Computed values

1. Nb2AlB6 in P6/mmm: DFT (r2SCAN) lightness (L*) 79, CIELAB a* (+ red, − green) 1, color parameter b* 5, C*$_{ab}$ 5